First-principles data

triclinic Na₄SeO₅ (P-1)
functional: r2SCAN
mass per unit volume: 3.45 g/cc
energy relative to the most stable decomposition products: -20 meV/atom
cohesive energy per atom: 3.59 eV per atom

CaDy2Te4 (P2/m)
functional: r2SCAN+rVV10
bulk modulus K: 37 GPa

monoclinic Ga₂Si₂O₇ (P2₁/c)
functional: r2SCAN, with faces that a learned potential relaxed and DFT didn't
5 nm particle formation energy from slabs optimized with a machine learning potential rather than DFT: -2.453 eV per atom

hexagonal Hf₃SiN₂ (P6₃/mmc), (10-11) face
functional: PBEsol
surface energy: 2.04 J m⁻²

cubic strontium titanium trioxide (Pm-3m), Cl interstitial
functional: r2SCAN, against HSE06's band edges
donor ionization energy: 2.05 eV
acceptor ionization energy ΔEA from the valence band edge: 1.59 eV
depth of the defect's deepest level from the nearer band edge: 1.59 eV

triclinic Bi₁₅SbO₂₄ (P1)
functional: r2SCANh
calculated band gap with SOC: 3.12 eV
mass per unit volume: 8.35 g/cc
energy relative to the most stable decomposition products: 9 meV/atom

elemental rhodium, neutral monovacancy
functional: r2SCAN+rVV10
total magnetic moment change ΔM upon vacancy formation: 0.00 μ_B

rhombohedral Sr₂Mg₁₆In (R3m), H interstitial
functional: r2SCAN
Eb of one added H atom: 0.13 eV
effective volume of one added hydrogen atom: -0.4 Å^3
M_tot(host cell + one H atom) − M_tot(host cell): 0.00 μ_B

cubic GeAs₄S₈ (F-43m)
functional: r2SCAN+rVV10
V/N: 22.3 Å³ per atom

tetragonal PrCoGe (P4/nmm)
functional: r2SCAN
average vacancy-set energy: 1.59 eV

monoclinic AsSe₂ (C2)
functional: the single-layer tool (HSE06, on r2SCAN+D4's structure)
HSE06 band gap of the free-standing monolayer: 2.56 eV

hexagonal Pd₁₈Ge₉F (P-6), nonmagnetic calculation
functional: r2SCAN
heat of formation: -0.54 eV per atom

Ti5GeSi2 (Cmcm)
functional: r2SCAN
shear modulus G: 99 GPa
tensile modulus: 241 GPa

monoclinic Y₂GaSn (P2₁/m), (111) face
functional: r2SCAN+rVV10
surface energy: 1.17 J m⁻²

Hf3Be2B4 (C2/m), (001) surface
functional: r2SCAN
surface energy: 2.83 J m⁻²

rhombohedral Li₄Pd₃Ga (R3m), (0001) face, slab: large
functional: learned potential, on a structure that it relaxed and DFT didn't
H adsorption energy from a machine-learned potential (geometry optimized with that potential, not DFT): -0.43 eV
S adsorption energy from a machine-learned potential (geometry optimized with that potential, not DFT): -2.37 eV
MLIP-predicted adsorption energy difference (H minus S) at the MLIP-optimized geometry without DFT reoptimization: 1.94 eV